| crystal | case | theory | dav(Pb–O_carboxyl) [angstrom] | average lead–hydroxide bond distance [angstrom] | average lead–water bond length [angstrom] | number of H-bonds donated by the solute to the outer waters | H-bond count with outer waters (solute as acceptor) |
|---|---|---|---|---|---|---|---|
| aqueous [Pb(C2O4)(OH)(H2O)2]⁻ | square pyramidal, singlet, ligand bound by 2 carboxyl O; ligand, in any protonation state: oxalate | B3LYP-D4/C-PCM with 12 explicit outer waters | 2.526 | 2.291 | 2.724 | 3 | 7 |